Simulation summary

[TASK] missing O atom with 2 H atoms added, near the boundary of amorphous SiO2 on amorphous InGaZnO4, 0.8 Å into the amorphous InGaZnO4 from interface 1 (remark: one site in one model; one charge is only metastable; the passivant doesn't stay bonded at the defect; includes a wider rearrangement of the stack; an unsure charge correction; its depth differs with its charge; the same calculation in HSE06 missed its lab check): ε(+4/+3) − E_VBM, a-InGaZnO4 = 2.97 eV
[TASK] an O vacancy with 2 N in place of 2 O beside it near the interface of amorphous Al2O3 on amorphous InGaZnO4, 2.4 Å into the amorphous InGaZnO4 from interface 1 (remark: one site in one model; a metastable level in HSE06; a nearby site is lower; a lower state of another sort isn't counted; the defect moves or rebonds away from this site; includes a wider rearrangement of the stack; the same calculation in HSE06 missed its lab check): ε(+3/+2) − E_VBM, a-InGaZnO4 = 1.16 eV
[r2SCAN] a-HfO2/a-InGaZnO4 interface with a nearby oxygen vacancy, 1.4 Å into the amorphous InGaZnO4 from interface 1, at a site bonded to 1 Ga + 2 Zn (remark: one site in one model; one charge is only metastable; includes a wider rearrangement of the stack; the carrier is trapped on other atoms nearby; not converged with the cell's size; a lower structure may be missing; the same calculation in HSE06 missed its lab check): ε(+2/+1) − E_VBM, a-InGaZnO4 = 4.11 eV